First-principles data

## Hf₅N₄Zr₃ (Cm, No. 8)
r²SCAN+SOC results
remark: doubtful: it includes the strain energy of another functional's geometry
energy relative to the composition-weighted average of Hf₂N and Zr₂N in their P3̄m1 forms: -0.241 meV atom⁻¹